Task: estimate the harmonic transition-state theory on optB88-vdW//rev-vdW-DF2 result for the step Al(CH₃)₃I* + Cu* -> Al(CH₃)₂I* + Cu(CH₃)* over Al/Cu-terminated θ CuAl₂(101) (remark: the same calculation in rev-vdW-DF2 missed its lab check on barriers; an adsorbate has partly split; the saddle is only one stage's, and another may be higher; DFT didn't follow the whole path).
Answer: log10(k_rev/s⁻¹) at 300 °C, per site at unit coverages 6.0